Calculated properties

DFT (r2SCAN) gives tetragonal Tl5Mg4Rb (space group No. 123) an energy of formation of -0.1 eV/atom.
DFT (r2SCAN) predicts that Zr8Cu3Zn (space group P4/mmm) has an energy of formation of -0.1 eV/atom.
DFT (r2SCAN) gives orthorhombic Ag3Pd2La3 (space group No. 63) an energy of formation of -0.5 eV/atom.
DFT (r2SCAN) predicts that orthorhombic Ag2CoLa5 (space group No. 55) has an energy of formation of -0.1 eV/atom.